Q: What does HSE06 give for an O-vacancy–H complex near the interface of HfO2 on SiO2 on Si(001) (model 2) (2.6 Å into amorphous SiO2 from interface 1, the upper Si(001) face against SiO2) (remark: one site in one model; this method missed its lab check)?
A: The isotropic hyperfine coupling constant A_iso of the 29Si nucleus with the most spin density, charge state 0 is -1146.9 MHz.

Q: What does harmonic transition-state theory on optB88-vdW//rev-vdW-DF2 give for the elementary step SiH2Cl2(ads) → SiH2Cl(ads) + Cl(ads) on CO-precovered (5.7 nm⁻²) δ-Ni2Si(100) with Ni termination, indexed in the b < a < c setting (lateral cell area: 1.05 nm²) (remark: the same calculation in rev-vdW-DF2 missed its lab check on clean surfaces' barriers; the layer rearranges into a higher form than its reference, and a lower one may exist; the barrier may be too high, as the path starts above the reactants' lowest state; the saddle has no imaginary mode on a rigid slab; the barrier may be too low, as DFT didn't follow the whole path)?
A: The 300 °C reverse rate constant per site at unit coverages, log10(k/s⁻¹) is 3.9.

Task: estimate the rev-vdW-DF2 result for the decomposition of CH2CCH2* into CH2CCH* and H* over the Mo/Si-terminated (110) facet of MoSi2 in its tetragonal phase.
Answer: length of the breaking C-H bond in the transition state 1.77 angstrom, TS imaginary mode frequency with a frozen slab (absolute value) 793 1/cm, net adsorbate charge at the transition state from Bader analysis -1.80 e and ZPE difference between transition state and initial state -0.14 eV

Task: estimate the LDA result for polar Pca2₁ ZrO2 containing Be on 3.12% of cation sites together with compensating O-site vacancies on 1.56% of O sites (0% biaxially strained (001) film, disorder represented by a single Zr31BeO63 SQS, concerted polarization flip, polar and spacer layers exchanging roles) (remark: the same calculation in r2SCAN+rVV10 missed its lab check; real films switch at far lower fields).
Answer: intrinsic coercive field from the maximum slope of the switching path, forward 6.7 MV/cm and backward-switching intrinsic Ec, from the steepest gradient of the energy–polarization path 7.7 MV/cm

Q: What does r2SCAN+rVV10 with PBEsol's Born charges and ε∞ give for Ruddlesden-Popper Ca5Hf4O13 (stress-free, space group Cmc21, the ideal Ruddlesden-Popper cell's axes a ≤ b, single domain at 0 K and fixed strain) (remark: not checked against measurements)?
A: The static dielectric tensor component εaa is 22.2, the static permittivity εb is 22.2 and the static permittivity εc is 22.9.

Q: What does ωB97X-D3(BJ) give for the transition state of the gas-phase oxidative addition Rh(C2H4)(acac) + N2H4 → Rh(C2H4)(acac)(NH2)2 (singlet path; acac: acetylacetonate) (remark: spin-contaminated)?
A: The magnitude of the imaginary vibrational frequency is 1268 1/cm, the overall charge on the first reactant's atoms by Hirshfeld (stockholder) partitioning is -0.04 e and the absolute value of the total spin population summed over the first reactant's atoms is 0.42.

Q: What does r2SCAN give for interstitial Mo (Mo_i) diffusion in c-boron nitride (path: the lowest for long-range travel, charge +2) (remark: a rival form or path lies close; not checked against measurements)?
A: The ΔVm (> 0 if the migration barrier rises under compression) is -3.5 Å^3, the rate of change of the diffusion barrier with equibiaxial tensile strain in the (001) plane, lowest value over orientations is 83 meV/%, the highest slope of migration energy vs. tensile biaxial strain in the (001) plane among hop orientations is 204 meV/%, the minimum strain derivative of the migration barrier over orientations, uniaxial stress along [110] (tensile strain positive) is -26 meV/% and the upper limit over orientations of the slope of hopping barrier versus tensile strain, uniaxial loading along [110] is 226 meV/%.

Task: estimate the PBEsol on HSE06 geometries result for B on Si's site next to Ge on Si's site in β-Si3N4 (P63/m) (charge 0, spin 1/2, about Cs symmetry, nucleus: Ge with 4 N at 1.81 to 1.89 Å, part of the defect, 1.89 Å from the atom with the most spin) (remark: the isotropic part lacks core polarization).
Answer: ⁷³Ge Fermi contact hyperfine interaction 10.9 MHz and ⁷³Ge dipolar hyperfine constant T (A∥ = a_iso + 2T) 0.39 MHz